Ag3SO4F [No. 215], -1.2% biaxial strain in the (001) plane by r2SCAN meta-GGA -> directionally averaged hole effective mass (harmonic mean) 1.357 m_e, strain energy per atom 0.517 meV/atom, average in-plane stress (tensile positive) -0.427 GPa
PbGe2Se2Te [P3m1] by DFT-LDA -> E_form -0.3 eV per atom
GaHf4GeB2 [No. 187], on the lattice of Hf4GaGeC2 by r2SCAN meta-GGA -> average nearest-neighbor distance 2.438 Å, average B-site bond length (6 nearest neighbors) 2.303 Å
FeCo3Al2 [P4/mmm], +0.5% uniaxial strain along [001] by MGGAC -> magnetic moment 0.9 Bohr magnetons per atom
Mo3Ru5 [No. 123], on the lattice of W5Mo3 by DFT (PBEsol) -> near-Fermi-level density of states (DOS, window half-width ≈ 0.2 eV) 1.101 states/eV per atom, elastic tensor component C11 209.9 GPa, elastic tensor component C12 244.6 GPa, elastic tensor component C13 156.6 GPa, elastic tensor component C33 182.6 GPa, elastic tensor component C44 67.62 GPa
Mo2RhAg5 [Amm2] by DFT (PBEsol) -> near-Fermi-level density of states (DOS, window half-width ≈ 0.2 eV) 0.979 states/eV per atom
Pb2ScBiO6 [R-3] by WC (remark: doubtful) -> directionally averaged hole effective mass (harmonic mean) 1.206 m_e
CClN [No. 107] by DFT-LDA -> electron effective mass 1.19 m_e
WMoRuNi [Pmm2] by DFT (PBEsol) -> E_form 0.0 eV per atom
ZrCdN2 [No. 141], +1% uniaxial strain along [001] by HSE06 hybrid DFT -> volume per atom 13 Å3/atom
InNa2H5 [No. 123] by AM05 -> volume per atom 15 Å3/atom
Ni3Pd2Co2 [No. 160] by SevenNet-l3i5 (machine-learned potential) (remark: without LO-TO splitting) -> top zone-centre optical mode 343 cm-1